At the evGW0 from r²SCAN level, Ba1 O6 Sn1 Ti2 (R3m) shows an Eg^dir (evGW₀) of 3.78 eV. At the evGW0 from r²SCAN level, Ge3 S2 Se1 (Pnma) shows an Eg^dir (evGW₀) of 1.90 eV. At the evGW0 from r²SCAN level, Br1 Cl5 K2 (R3̄m) shows an Eg^dir (evGW₀) of 5.58 eV. At the evGW0 from PBE level, antifluorite sodium sulphide (Fm3̄m) shows an Eg^dir (evGW₀) of 4.80 eV.